Computed values

| Crystal | Case | Functional | Remark | Result |
|---|---|---|---|---|
| bare W(110) | Co atom (in C5H5Co; bonded to 5 C, and to 4 W of the surface) of the adsorbed product of the step CoCp2 → Co(C5H5)* + C5H5*, coverage 0.88 per nm² | RPBE ΔSCF on r²SCAN+rVV10 geometries | not checked against measurements; the product may have lower forms; less sure for a transition metal in a compound | core-level Co 2p3/2 binding-energy shift (relative to Co bonded to 7 C in gaseous CoCp(CO)2, after adding the adsorbate-free surface's work function) -2.94 eV |
| wurtzite ZnO (0001) slab model (space group P63mc, 7 cation layers, no substrate) | 2×2 cell, with 2 × (OH⁻ added on the positive face and H⁺ added on the negative face), doped with 1 In for Zn and 1 N for O per 36 Å² cell, dopants in the outermost cation layer at the polarization's positive face | r²SCAN+rVV10 | this method missed its lab check | segregation energy from the film's middle (negative if favorable) -1.064 eV per In |
| reaction Rh(CH2CHCHCH2)(Cp)* → Rh(CH2CHCHCH2)* + (Cp)* on Rh(100) | - | harmonic transition-state theory on RPBE//rev-vdW-DF2 | it probably has a faster way to split | log10 of the backward rate constant in s⁻¹ (300 °C, per site at unit coverages) -0.7; log10 of the reaction probability per collision from the gas (300 °C) 0.0 |
| Cu(hfac)(cod)* → Cu(cyclo[CCH2CH2CHCHCH2CH2CH])(hfac)* + H* on Al-terminated θ-CuAl2(001) at 1.6 CH3CH(CH2)CH3 per nm² precoverage | 1.83 nm² cell, cod: 1,5-cyclooctadiene, hfac: hexafluoroacetylacetonate | optB88-vdW//rev-vdW-DF2 | the same calculation in rev-vdW-DF2 missed its lab check on clean surfaces' barriers; the layer has a lower arrangement that the search missed; the barrier may be too high, as the path starts above the reactants' lowest state; the barrier may be too low, as DFT didn't follow the whole path; the clean surface was searched harder than the layer; the clean surface's value is doubtful; it binds differently on the clean surface | energy of the transition state less that on the clean surface, both relative to the gas -0.88 eV |